formula  symmetry  system  method  remark  result
beta-Si₃N₄  P6₃/m  Ge at the N position (Ge_N), N site surrounded by 3 Si atoms averaging 1.74 Å away, m_tot(q = -2) = 1 μB, m_tot(q = -3) = 0 μB  hybrid DFT (HSE06)  it has rearranged away from the named sites; one charge is never the lowest (negative U); such values missed their lab check  lattice relaxation energy in charge state -2, starting from the relaxed structure of charge state -3 1.68 eV; Huang-Rhys parameter for charge state -2, from the relaxed geometry of charge state -3 31; energy of the effective phonon mode at charge -2, 1D configuration coordinate for the -2/-3 transition 49 meV; lattice relaxation energy in charge state -3, starting from the relaxed structure of charge state -2 1.48 eV; Huang-Rhys parameter for charge state -3, from the relaxed geometry of charge state -2 23; energy of the effective phonon mode at charge -3, 1D configuration coordinate for the -2/-3 transition 60 meV
amorphous SiO₂ with 4.1 OH/nm²  -  dimethylbis(methylcyclopentadienyl)hafnium adsorbed, 1.45 nm² periodic slab model  transition-state theory on ωB97M-V//r²SCAN+rVV10  not checked against measurements; one patch of a glass that a learned potential made; the slab has a lower form  Arrhenius E_a for molecular desorption at 250 °C 0.99 eV; log10[k_des,mol (s⁻¹)] at 150 °C 5.5; log10[k_des,mol (s⁻¹)] at 250 °C 7.8; log10[k_des,mol (s⁻¹)] at 350 °C 9.3; log10[k_des,mol (s⁻¹)] at 450 °C 10.4
wurtzite GaN with Mg on 25% of the cation sites and Si on 25% of the cation sites  -  stress-free, one quasi-random Ga24Mg12Si12N48 cell, uniform polarization reversal through the layered hexagonal structure  r²SCAN+rVV10  -  average anion displacement relative to the cations 1.230 Å; path-averaged effective charge of an anion -2.99 e
conversion of the ring species cyclo[C(CH₂CH₃)CH₂CH₂CH₂CH₂]* to cyclo[C(CH₂CH₃)CH₂CH₂CH₂CH]* with release of H* onto Ru(0001)  -  -  RPBE//rev-vdW-DF2  the saddle is mainly another motion than the bond's breaking  barrier height from the adsorbed reactant to the transition state 0.13 eV
amorphous InGaZnO4 of low density (4.75 g/cm³)  -  O atom (neighbours Ga at 1.86 Å (which has 4 O), Ga at 1.87 Å (3 O), Ga at 1.94 Å (4 O); 3.0 Å from the defect) at an O vacancy (charge +1; the missing O was bonded to 1 Ga and 2 Zn; nearest metals Ga at 1.8 Å, Zn at 2.6 Å, Zn at 2.8 Å, In at 3.0 Å and Ga at 3.7 Å)  LAK on r²SCAN geometries  a learned potential made the glass; this form is never the stable one in HSE06  s-orbital spin population in the atom's PAW sphere 0.005 electrons; atomic p spin population (PAW sphere) 0.059 electrons
CH₂/α-Al₂O₃(0001) (clean surface)  -  molecular adsorption, coverage 0.73 nm⁻²  r²SCAN+rVV10  -  total Bader charge summed over the adsorbate atoms, net of nuclear charge -0.24 e; adsorption-induced change in vacuum level, ΔE_vac 0.03 eV; adsorbate magnetic moment, Hirshfeld spin analysis, magnitude 0.00 μ_B
p(2×1)-O/Mo(110) (0.5 ML, threefold hollow)  -  C atom (bonded to 2 F and C, and to Mo of the surface; one of 2 alike) of intact adsorbed hexafluorobutadiene, surface concentration Γ = 0.89 nm⁻²  r²SCAN ΔSCF on r²SCAN+rVV10 geometries  its lab check passed, but had no case like this; a bond of the surface opens  E_B(C 1s) (E_F = 0, calibrated to one experimental line) 287.66 eV
Al:ZrO₂ in the antipolar Pbca phase, 6.25 cation% Al, with compensating V_O on 1.56% of O sites  -  polar-phase (001) in-plane lattice, ε_∥ = +2%, this phase in its lowest-energy epitaxial orientation, single quasirandom Zr₃₀Al₂O₆₃ supercell  DFT-PBEsol  not checked against measurements  shortest lattice parameter of the pseudocubic cell 4.926 Å; b_pc (a_pc ≤ b_pc ≤ c_pc) 5.134 Å; long-axis lattice parameter of the pseudocubic cell 5.345 Å
polar orthorhombic (Pca21) Hf0.5Zr0.5O2 with Sc on 18.8% of the cation sites and compensating vacancies on 4.69% of the O sites  -  stress-free, one quasi-random Hf13Zr13Sc6O61 cell, single domain, axis 1 the long one and 3 along the polarization as counted from fluorite  r²SCAN+rVV10  the polar phase is strongly distorted; a more distorted form of the stress-free polar phase is lower  C33 at fixed internal atomic coordinates 450 GPa
Rh2Si  Pnma  (111) surface, outer planes as cut: Rh/Rh/Rh/Rh at depths of 0.0/0.2/0.4/0.5 Å, axes: 5.5 × 3.9 × 7.4 Å  RPBE//rev-vdW-DF2  not checked against measurements  specific surface energy (at mid-range chemical potentials) 2.2 J/m2
NbAs (niobium arsenide)  I4₁md  free-standing (100) slab, 1.21 nm thick,, 7 atomic layers thick, [010] transport at 300 K, states projected onto atom-centered spheres  DFT (r2SCAN)  magnetic here, unlike the bulk, perhaps spuriously; functionals differ widely on its moments; very sensitive to the Fermi level  fraction of the ballistic conductance carried by layer 7 from the top (Nb/As) 21.5 %
clean NiSi(010) (Pnma setting, b the shortest axis)  -  surface Ni atom (bonded to 4 Si, and to S of the adsorbate; 0.1 Å above the adsorbate-free surface's top heavy atom) beside intact adsorbed COS, surface concentration Γ = 0.89 nm⁻²  PBEsol ΔSCF on r²SCAN+rVV10 geometries  its lab check passed, but had no case like this; the thin slab distorts; the surface is metastable, as it has a lower form; its calibration, in a metal, may not carry over  E_B(Ni 2p3/2) (E_F = 0, calibrated to one experimental line) 852.91 eV
Si4O5N2 on Si(001)  -  Si dangling bond (backed by three Si, a centre of the Pb family) with added F (charge 0; 0.9 Å into the Si from the interface; nearest its centre are F at 0.8 Å, Si at 0.8 Å and Si at 2.5 Å) in a stack  PBEsol on HSE06 geometries  atoms' shifts narrowly missed their lab check; one small model of the interface  defect-induced initial-state Si 2p CLS of a single atom at 0.8 Å from the centre of the defect 0.89 eV; defect-induced initial-state Si 2p CLS of a single atom at 2.5 Å from the centre of the defect 0.00 eV; mean initial-state Si 2p core-electron binding energy shift (ΔCEBE) induced by the defect on 2 atoms lying 2.6 Å from its centre -0.04 eV; defect-induced initial-state N 1s CLS of a single atom at 3.0 Å from the centre of the defect 0.07 eV; defect-induced initial-state O 1s CLS of a single atom at 3.3 Å from the centre of the defect -0.11 eV; defect-induced initial-state N 1s CLS of a single atom at 3.3 Å from the centre of the defect 0.04 eV
Li–Ni pair (neutral atoms, isolated)  -  lowest-energy state found, zero impact parameter, as a function of c.m. collision energy  scalar-relativistic PBE0  not checked against measurements  r_min(E = 1000 eV) 0.2612 Å; r_min(E = 3000 eV) 0.1532 Å
surface-fluorinated monoclinic HfO₂(1̄11) (F areal density 18.3 nm⁻²)  -  one impact of a neutral 25 eV Ar atom, incident along the normal, aimed at a point 0.1 Å from the middle of the widest gap between the top atoms, on a line that passes 1.73 Å from F 1.0 Å above the top and 1.85 Å from F 0.3 Å above the top, slab at 0 K  PBEsol molecular dynamics  not checked against measurements; one trajectory, not a mean  number of the slab's bonds left broken (between the atoms that remain, after relaxing) 1; number of new bonds in the slab (between the atoms that remain, after relaxing) 0.00
gas-phase protolysis Ni(CH2CHCH2)Cp + HCl → NiCpCl + CH3CHCH2  -  -  PW6B95-D3(BJ)//ωB97X-D3(BJ)  the same calculation in ωB97M-V missed its lab check on activation energies; a lower saddle may exist  enthalpic barrier at 298 K from infinitely separated reactants along the singlet reaction path 78.5 kJ mol⁻¹